Relaxed structures from a DFT study of interstitial Na at the Cd core of the 30° Shockley partial in CdTe (F-43m)

They can include metastable forms and reference structures, such as a clean host or a free molecule. Learned potentials proposed many of the starting structures, and made any amorphous part.

The defect in the dipole's cell (Cd288NaTe288, charge -1), relaxed in r2SCAN:
577
Lattice="24.8616 -22.7179 1.0841 23.4425 22.7179 -1.3517 0 0 18.5481" pbc="T T T"
Cd 33.179 11.869 -0.666
Cd 30.554 8.045 -0.56
Te 30.521 10.876 -0.558
Cd 17.09 11.742 -0.552
Te 27.888 7.088 -0.472
Cd 22.487 7.997 -0.462
Te 22.477 10.843 -0.49
Cd 25.155 11.8 -0.493
Te 17.132 14.604 -0.536
Te 25.173 14.64 -0.457
Cd 19.823 15.545 -0.455
Cd 27.851 15.611 -0.503
Te 19.889 18.394 -0.358
Te 27.896 18.445 -0.411
Cd 22.583 19.369 -0.349
Cd 25.513 0.469 -0.166
Cd 17.443 0.372 -0.066
Te 20.355 -4.255 0.125
Te 36.619 -4.148 0.118
Cd 23.013 -3.313 0.052
Cd 31.095 -3.323 0.097
Te 17.766 -8.043 0.35
Cd 36.613 -7.067 0.278
Cd 15.044 -3.252 0.346
Cd 12.417 -7.081 0.62
Te 9.736 -8.033 0.737
Te 12.399 -4.284 0.694
Cd 39.384 -3.495 0.727
Cd 7.135 -3.279 0.855
Te 47.639 -0.507 0.897
Te 39.61 -0.544 1.02
Te 7.235 -0.446 0.97
Cd 45.009 0.48 0.989
Cd 4.601 0.504 1.099
Te 4.87 3.338 1.336
Cd 7.593 4.258 1.341
Cd 39.968 4.386 1.345
Te 7.656 7.112 1.442
Te 39.928 7.189 1.422
Cd 10.373 7.985 1.549
Cd 37.267 0.821 1.641
Te 13.117 3.176 1.614
Te 37.257 3.557 1.64
Cd 34.537 8.131 1.619
Te 34.529 10.944 1.645
Cd 13.067 11.801 1.625
Te 15.76 7.035 1.725
Cd 15.775 4.166 1.777
Cd 31.943 4.287 1.818
Te 31.897 7.113 1.766
Cd 18.442 7.966 1.815
Cd 26.526 8.029 1.841
Te 18.445 10.824 1.775
Te 26.503 10.865 1.824
Cd 21.128 11.767 1.83
Cd 29.176 11.829 1.762
Te 29.181 14.66 1.808
Te 21.261 3.298 1.92
Te 29.307 3.299 1.936
Cd 23.926 4.238 1.943
Te 23.856 7.078 1.862
Te 21.161 14.615 1.863
Cd 23.844 15.577 1.87
Cd 26.585 19.398 1.92
Cd 13.592 0.302 1.985
Te 23.901 18.418 1.964
Te 34.881 -0.484 2.099
Cd 29.523 0.474 2.118
Te 18.862 -0.491 2.248
Te 26.872 -0.488 2.158
Cd 21.497 0.47 2.152
Te 24.381 -4.256 2.375
Te 32.518 -4.246 2.414
Cd 19.004 -3.314 2.449
Cd 27.049 -3.32 2.361
Cd 35.214 -3.334 2.449
Te 21.727 -19.41 2.548
Cd 24.41 -18.44 2.463
Te 24.478 -15.603 2.541
Cd 27.163 -14.653 2.507
Te 27.184 -11.809 2.525
Cd 29.87 -10.876 2.536
Te 21.785 -8.029 2.544
Te 29.861 -8.026 2.485
Cd 24.456 -7.09 2.481
Cd 32.547 -7.106 2.539
Cd 19.174 -14.62 2.635
Te 35.246 -11.861 2.613
Cd 21.823 -10.857 2.574
Te 37.94 -8.036 2.628
Te 16.369 -4.292 2.63
Te 19.148 -11.8 2.676
Cd 16.419 -7.103 2.676
Cd 13.773 -10.861 2.854
Te 13.753 -8.047 2.92
Cd 40.651 -7.198 2.871
Te 40.736 -4.329 3.023
Cd 43.446 -3.365 3.049
Cd 11.124 -3.281 3.04
Cd 8.41 -7.074 3.061
Te 8.439 -4.255 3.154
Te 11.189 -0.475 3.333
Te 43.598 -0.517 3.261
Cd 8.581 0.536 3.269
Te 3.288 -0.478 3.418
Cd 40.997 0.531 3.388
Cd 0.647 0.484 3.494
Te 8.948 3.347 3.666
Te 41.183 3.335 3.664
Cd 38.586 8.11 3.76
Cd 11.719 4.177 3.862
Te 11.701 7.047 3.89
Te 35.893 7.226 3.936
Cd 35.848 4.428 3.971
Cd 14.397 7.957 4.038
Te 14.405 10.833 3.959
Cd 33.176 11.881 3.968
Te 17.21 3.279 4.139
Te 19.818 7.062 4.146
Cd 30.539 8.063 4.081
Te 30.517 10.89 4.078
Cd 17.094 11.752 4.093
Cd 25.16 11.798 4.149
Te 17.131 14.611 4.113
Cd 27.857 15.608 4.138
Te 33.274 3.33 4.157
Cd 19.881 4.215 4.233
Cd 27.944 4.26 4.241
Te 27.879 7.092 4.162
Cd 22.495 7.999 4.183
Te 22.482 10.844 4.151
Te 25.178 14.637 4.184
Cd 19.821 15.555 4.18
Te 27.903 18.442 4.226
Te 25.291 3.299 4.274
Te 19.89 18.404 4.287
Cd 22.584 19.374 4.291
Cd 33.475 0.521 4.395
Te 14.903 -0.508 4.496
Te 22.853 -0.487 4.479
Te 30.859 -0.501 4.453
Cd 25.497 0.47 4.451
Cd 17.522 0.468 4.574
Cd 28.413 -18.439 4.748
Te 28.431 -4.258 4.685
Cd 23.019 -3.315 4.689
Cd 31.113 -3.334 4.72
Te 25.718 -19.399 4.78
Te 28.493 -15.595 4.824
Cd 31.193 -14.668 4.85
Cd 25.834 -10.872 4.843
Te 25.812 -8.032 4.802
Cd 28.49 -7.1 4.798
Te 20.365 -4.266 4.767
Te 36.621 -4.202 4.815
Cd 20.433 -18.435 4.876
Cd 23.149 -14.651 4.864
Te 23.156 -11.815 4.89
Te 31.217 -11.814 4.858
Cd 33.916 -10.909 4.934
Te 33.918 -8.039 4.865
Cd 20.43 -7.09 4.866
Cd 36.601 -7.083 4.943
Cd 15.026 -3.286 4.947
Te 20.469 -15.605 4.951
Cd 17.8 -10.867 5.004
Te 17.769 -8.049 4.99
Te 15.12 -11.792 5.165
Cd 12.421 -7.09 5.256
Cd 39.314 -3.365 5.302
Te 9.735 -8.022 5.373
Te 12.394 -4.283 5.354
Cd 7.142 -3.286 5.486
Te 47.583 -0.499 5.518
Te 7.26 -0.452 5.597
Te 39.582 -0.503 5.645
Cd 44.933 0.467 5.601
Cd 4.626 0.504 5.741
Cd 12.497 0.299 5.832
Te 4.885 3.337 5.976
Cd 7.612 4.25 6
Cd 39.945 4.364 6.017
Te 7.661 7.105 6.087
Te 39.921 7.173 6.068
Te 13.033 3.169 6.181
Cd 10.382 7.962 6.231
Cd 37.206 0.778 6.253
Te 37.235 3.528 6.269
Cd 34.524 8.149 6.257
Te 34.525 10.959 6.278
Cd 13.065 11.794 6.268
Cd 15.744 4.074 6.434
Te 15.736 6.973 6.367
Te 31.887 7.126 6.398
Te 18.439 10.802 6.412
Cd 29.178 11.824 6.41
Cd 31.915 4.303 6.469
Te 23.864 7.074 6.505
Cd 18.41 7.939 6.455
Cd 26.535 8.023 6.491
Te 26.506 10.86 6.466
Cd 21.118 11.76 6.468
Te 21.156 14.611 6.497
Te 29.18 14.654 6.45
Cd 23.838 15.575 6.506
Te 21.274 3.296 6.568
Te 29.285 3.299 6.564
Cd 23.94 4.234 6.596
Te 23.905 18.417 6.598
Cd 26.591 19.398 6.556
Te 34.83 -0.519 6.711
Cd 29.461 0.471 6.736
Te 26.823 -0.5 6.784
Cd 21.517 0.466 6.795
Te 18.88 -0.483 6.883
Te 24.379 -4.262 7.013
Cd 27.05 -3.329 6.995
Cd 24.392 -18.446 7.102
Cd 27.154 -14.658 7.143
Te 29.853 -8.034 7.122
Cd 24.451 -7.095 7.118
Te 32.495 -4.259 7.057
Cd 35.193 -3.367 7.12
Cd 18.989 -3.311 7.069
Te 21.71 -19.422 7.189
Te 24.469 -15.609 7.178
Te 27.177 -11.815 7.161
Cd 21.818 -10.863 7.214
Cd 29.863 -10.882 7.172
Te 21.78 -8.034 7.185
Cd 32.54 -7.115 7.174
Cd 19.164 -14.627 7.283
Te 35.248 -11.88 7.261
Te 19.144 -11.807 7.317
Te 37.944 -8.053 7.275
Cd 16.42 -7.087 7.307
Te 16.355 -4.28 7.261
Cd 13.773 -10.854 7.498
Cd 40.636 -7.145 7.503
Te 13.756 -8.042 7.56
Te 40.691 -4.285 7.606
Cd 8.408 -7.078 7.706
Cd 43.401 -3.358 7.682
Cd 11.086 -3.221 7.672
Te 8.426 -4.261 7.796
Te 43.578 -0.515 7.899
Cd 8.651 0.429 7.913
Te 3.276 -0.477 8.04
Cd 40.946 0.49 8.036
Cd 0.626 0.48 8.105
Te 11.239 -0.488 8.162
Te 8.932 3.284 8.317
Te 41.165 3.313 8.32
Cd 38.58 8.102 8.411
Cd 11.705 4.035 8.522
Te 11.71 6.952 8.544
Cd 35.839 4.44 8.61
Te 35.881 7.24 8.559
Te 14.399 10.821 8.598
Cd 33.18 11.87 8.617
Cd 14.379 7.945 8.664
Cd 30.552 8.046 8.742
Te 30.521 10.877 8.723
Cd 17.086 11.752 8.718
Te 17.126 14.611 8.726
Te 17.198 3.228 8.783
Te 33.254 3.338 8.775
Te 19.814 7.051 8.778
Te 27.89 7.081 8.809
Cd 22.49 7.995 8.818
Te 22.48 10.841 8.787
Cd 25.157 11.797 8.786
Te 25.174 14.638 8.821
Cd 19.815 15.558 8.812
Cd 27.853 15.609 8.776
Te 25.311 3.295 8.924
Cd 19.853 4.199 8.864
Cd 27.972 4.246 8.905
Te 19.884 18.405 8.904
Te 27.898 18.443 8.868
Cd 22.575 19.374 8.918
Te 14.866 -0.56 8.965
Cd 33.382 0.525 8.951
Te 22.863 -0.484 9.13
Te 30.777 -0.516 9.062
Cd 25.516 0.465 9.115
Cd 17.45 0.372 9.213
Te 28.415 -4.271 9.322
Cd 23.009 -3.315 9.321
Te 25.709 -19.404 9.413
Cd 28.405 -18.445 9.378
Te 25.803 -8.041 9.439
Cd 28.481 -7.11 9.433
Te 20.352 -4.257 9.397
Cd 31.097 -3.336 9.363
Cd 20.396 -18.449 9.515
Te 28.485 -15.6 9.459
Cd 23.141 -14.659 9.503
Cd 31.181 -14.668 9.481
Te 23.151 -11.823 9.528
Te 31.212 -11.816 9.493
Cd 25.829 -10.88 9.481
Te 33.917 -8.037 9.5
Cd 20.425 -7.082 9.505
Te 36.642 -4.207 9.457
Te 20.464 -15.616 9.59
Cd 17.796 -10.863 9.643
Cd 33.909 -10.898 9.561
Te 17.764 -8.043 9.625
Cd 36.602 -7.073 9.576
Cd 15.046 -3.252 9.622
Te 15.12 -11.796 9.803
Cd 12.419 -7.081 9.896
Cd 39.34 -3.261 9.909
Te 9.737 -8.032 10.013
Te 12.401 -4.284 9.97
Cd 7.137 -3.282 10.132
Te 47.594 -0.501 10.147
Te 7.235 -0.449 10.245
Cd 44.943 0.462 10.219
Te 39.435 -0.442 10.252
Cd 4.6 0.501 10.372
Te 4.872 3.334 10.612
Cd 7.593 4.255 10.616
Cd 39.842 4.326 10.656
Te 7.655 7.108 10.716
Te 39.917 7.148 10.707
Te 37.183 3.456 10.841
Cd 10.372 7.981 10.823
Te 13.117 3.177 10.889
Cd 34.542 8.122 10.912
Te 34.53 10.938 10.923
Cd 13.065 11.798 10.907
Te 15.76 7.035 11
Te 31.906 7.092 11.048
Te 18.443 10.829 11.045
Cd 29.179 11.825 11.047
Cd 15.776 4.166 11.051
Te 23.861 7.074 11.141
Cd 18.441 7.971 11.087
Cd 26.534 8.022 11.127
Te 26.506 10.86 11.102
Cd 21.125 11.774 11.102
Te 21.155 14.622 11.13
Te 29.182 14.657 11.087
Cd 23.838 15.583 11.141
Te 34.686 -0.567 11.204
Te 21.267 3.297 11.199
Te 29.33 3.29 11.223
Cd 23.935 4.233 11.229
Cd 31.985 4.257 11.159
Te 23.892 18.424 11.235
Cd 26.577 19.4 11.193
Cd 13.592 0.303 11.26
Te 26.868 -0.491 11.442
Cd 21.508 0.468 11.436
Cd 29.528 0.46 11.422
Te 18.871 -0.49 11.527
Te 24.369 -4.263 11.645
Cd 27.035 -3.324 11.622
Cd 24.381 -18.452 11.737
Te 32.471 -4.297 11.691
Cd 19.007 -3.314 11.724
Cd 35.151 -3.33 11.701
Cd 37.174 0.714 11.7
Te 21.702 -19.425 11.82
Te 24.465 -15.615 11.814
Cd 27.151 -14.667 11.782
Te 27.17 -11.824 11.8
Cd 21.813 -10.868 11.849
Cd 29.857 -10.899 11.81
Te 29.837 -8.053 11.758
Te 21.778 -8.038 11.818
Cd 24.448 -7.097 11.755
Cd 32.522 -7.142 11.809
Cd 19.149 -14.639 11.917
Te 35.245 -11.868 11.885
Te 37.94 -8.047 11.916
Te 16.371 -4.292 11.906
Te 19.141 -11.815 11.951
Cd 16.42 -7.103 11.953
Cd 13.772 -10.861 12.136
Cd 40.641 -7.167 12.124
Te 13.754 -8.047 12.196
Te 40.724 -4.308 12.181
Cd 8.412 -7.078 12.34
Cd 11.124 -3.281 12.315
Cd 43.426 -3.349 12.311
Te 8.44 -4.258 12.431
Te 43.601 -0.513 12.524
Cd 40.926 0.413 12.532
Cd 8.58 0.535 12.544
Te 11.188 -0.476 12.607
Te 3.271 -0.476 12.683
Cd 0.622 0.48 12.741
Te 8.948 3.346 12.942
Te 41.136 3.251 12.93
Cd 38.578 8.103 13.033
Cd 11.718 4.178 13.137
Cd 36.001 4.393 13.245
Te 11.7 7.047 13.166
Te 35.897 7.208 13.215
Te 14.406 10.832 13.238
Cd 14.397 7.956 13.314
Cd 33.183 11.869 13.25
Te 17.21 3.279 13.413
Te 33.374 3.284 13.436
Te 19.817 7.065 13.418
Te 27.894 7.082 13.442
Cd 30.56 8.045 13.367
Te 22.48 10.847 13.422
Te 30.523 10.876 13.357
Cd 17.092 11.762 13.359
Cd 25.158 11.801 13.421
Te 17.126 14.621 13.367
Cd 19.817 15.56 13.45
Cd 27.853 15.611 13.411
Cd 19.88 4.217 13.506
Cd 27.972 4.246 13.528
Cd 22.494 8.002 13.455
Te 25.173 14.641 13.455
Te 27.897 18.445 13.499
Cd 33.559 0.437 13.59
Te 25.31 3.297 13.556
Te 19.874 18.408 13.552
Cd 22.568 19.378 13.561
Cd 25.52 0.467 13.748
Te 14.903 -0.508 13.771
Te 22.87 -0.484 13.763
Te 30.885 -0.491 13.755
Cd 17.523 0.468 13.847
Te 25.709 -19.403 14.046
Cd 28.404 -18.443 14.018
Te 20.368 -4.265 14.042
Te 28.394 -4.27 13.954
Cd 23.022 -3.314 13.964
Cd 31.061 -3.321 13.955
Cd 20.352 -18.472 14.137
Te 28.492 -15.599 14.097
Cd 23.131 -14.668 14.137
Cd 31.192 -14.669 14.123
Te 31.22 -11.816 14.131
Cd 25.822 -10.882 14.117
Te 25.8 -8.043 14.077
Te 33.932 -8.039 14.13
Cd 20.432 -7.091 14.141
Cd 28.478 -7.11 14.068
Te 36.653 -4.147 14.073
Te 20.457 -15.634 14.22
Te 23.146 -11.83 14.164
Cd 33.922 -10.908 14.204
Cd 36.604 -7.026 14.203
Cd 15.028 -3.287 14.223
Cd 17.801 -10.869 14.278
Te 17.771 -8.05 14.265
Te 15.124 -11.796 14.441
Cd 37.284 0.778 14.358
Cd 12.42 -7.091 14.532
Cd 39.431 -3.36 14.492
Te 12.396 -4.283 14.629
Te 9.737 -8.031 14.651
Cd 7.138 -3.286 14.759
Te 47.593 -0.497 14.787
Te 7.25 -0.451 14.868
Cd 44.939 0.467 14.85
Te 39.811 -0.561 15.023
Cd 4.614 0.504 15.006
Cd 12.497 0.299 15.106
Te 4.882 3.336 15.247
Cd 39.872 4.327 15.249
Cd 7.609 4.251 15.273
Te 39.929 7.147 15.33
Te 7.661 7.107 15.362
Te 13.032 3.168 15.456
Cd 10.382 7.965 15.506
Cd 34.544 8.122 15.533
Cd 13.062 11.802 15.539
Te 37.249 3.399 15.579
Te 15.736 6.973 15.641
Te 34.531 10.939 15.559
Cd 15.742 4.074 15.707
Cd 31.991 4.25 15.711
Te 31.909 7.088 15.677
Cd 18.408 7.944 15.726
Te 18.435 10.808 15.681
Te 26.505 10.862 15.736
Cd 21.116 11.762 15.739
Cd 29.178 11.824 15.678
Te 29.178 14.655 15.721
Te 21.273 3.297 15.839
Te 23.863 7.077 15.776
Cd 26.535 8.025 15.755
Te 21.152 14.613 15.767
Cd 23.835 15.579 15.777
Cd 26.583 19.401 15.828
Te 29.333 3.297 15.85
Cd 23.939 4.237 15.862
Te 23.897 18.421 15.868
Te 35.001 -0.434 15.996
Cd 29.52 0.47 16.046
Te 26.87 -0.489 16.079
Cd 21.516 0.467 16.067
Cd 35.012 -3.29 16.223
Te 18.88 -0.483 16.157
Te 24.38 -4.259 16.291
Te 32.411 -4.293 16.309
Cd 18.991 -3.312 16.344
Cd 27.048 -3.32 16.272
Te 21.698 -19.421 16.442
Cd 24.379 -18.451 16.366
Te 24.467 -15.613 16.448
Cd 27.152 -14.662 16.415
Te 27.173 -11.819 16.434
Cd 29.858 -10.89 16.442
Te 29.844 -8.043 16.393
Cd 32.537 -7.15 16.431
Cd 24.452 -7.093 16.394
Cd 19.161 -14.638 16.545
Te 35.247 -11.875 16.537
Cd 21.817 -10.864 16.487
Te 21.782 -8.035 16.461
Te 37.946 -8.039 16.532
Te 16.358 -4.281 16.535
Te 19.146 -11.814 16.589
Cd 16.42 -7.088 16.58
Cd 13.772 -10.857 16.767
Te 13.756 -8.044 16.834
Cd 40.651 -7.177 16.777
Te 40.699 -4.314 16.884
Cd 11.084 -3.22 16.945
Cd 8.407 -7.079 16.978
Cd 43.41 -3.369 16.964
Te 8.424 -4.262 17.068
Na 37.715 -1.444 17.132
Te 43.707 -0.536 17.216
Cd 8.645 0.43 17.182
Te 3.277 -0.475 17.314
Cd 41.118 0.521 17.31
Te 11.233 -0.487 17.433
Cd 0.627 0.482 17.377
Te 8.93 3.285 17.589
Te 41.194 3.332 17.567
Cd 38.587 8.102 17.646
Cd 11.703 4.036 17.796
Cd 35.885 4.406 17.821
Te 11.709 6.954 17.818
Te 35.899 7.213 17.85
Cd 14.378 7.945 17.937
Te 14.399 10.823 17.867
Te 19.811 7.054 18.048
Te 17.196 3.228 18.056
Te 33.302 3.314 18.073
Cd 19.849 4.202 18.132
Te 14.86 -0.562 18.235
Cd 33.53 0.491 18.246
Te 25.309 3.299 18.19
Cd 27.968 4.254 18.151
Te 22.863 -0.482 18.402
Te 30.893 -0.495 18.373
Cd 28.405 -18.442 18.649
Te 28.421 -4.26 18.602
Te 25.708 -19.401 18.678
Te 28.489 -15.596 18.731
Te 25.813 -8.033 18.713
Cd 28.491 -7.102 18.709
Cd 20.428 -18.438 18.78
Cd 23.153 -14.651 18.774
Cd 31.185 -14.659 18.756
Te 23.158 -11.816 18.801
Te 31.218 -11.805 18.766
Cd 25.836 -10.872 18.755
Cd 33.916 -10.885 18.838
Te 33.926 -8.016 18.772
Cd 20.427 -7.081 18.778
Te 20.477 -15.607 18.859
Cd 17.799 -10.863 18.91
Te 15.123 -11.797 19.072
